According to r²SCAN, Zr3Ni7As4 (C2/m) has a mean Bader effective charge Q<sub>B</sub> of Zr of 1.67 e, a mean Bader effective charge Q<sub>B</sub> of Ni of -0.23 e and a mean Bader effective charge Q<sub>B</sub> of As of -0.86 e.